With HISS, we obtain for an interstitial N atom (N(i)) in low quartz (silicon(IV) oxide) (spin magnetic moments of 1 and 0 μB in charge states 0 and -1, respectively) (remark: such values missed their lab check) an emission FWHM at 0 K for electron capture in charge state 0 of 0.56 eV and a 0 K emission peak width (FWHM) for capture of a VBM hole by the -1 charge state of 0.63 eV. With DD-r2SCAN, we obtain for a Sn-vacancy complex (SnSi–VSi) in elemental silicon (Si) (spin magnetic moments of 2 and 1 μB in charge states 0 and -1, respectively) (remark: it has rearranged away from the named sites; the spin is unsure; such values missed their lab check) an emission FWHM at 0 K for electron capture in charge state 0 of 0.08 eV and a 0 K emission peak width (FWHM) for capture of a VBM hole by the -1 charge state of 0.08 eV.